WC gives Cs2SnGeBr3Cl3 (space group Pmmm, #47) (remark: doubtful: it includes the strain energy of another functional's geometry) a ΔE_mix vs. P4/mmm Cs2SnGeBr6 and P4/mmm Cs2SnGeCl6 of -3.409 meV atom⁻¹.

LDA gives Ga5AlN6 (space group P3m1, #156) a calculated largest energy gap near the Fermi level of 2.148 eV and a calculated highest occupied to lowest unoccupied eigenvalue gap of 2.148 eV.

PBE predicts that a neutral Cu vacancy (V_Cu) (next to 2 Ag, 7 Al and 3 Cu) in AgCu4Al5 (space group Cm, #8) (30-atom host supercell, chemical potentials taken from the elemental phases) (remark: doubtful: it includes the strain energy of another functional's geometry) has a defect formation enthalpy ΔHf of 0.76 eV.

PET-OMat-S+D3(BJ) (machine-learned potential) gives YSc4N5 (space group C2/m) a bulk modulus of 192 GPa.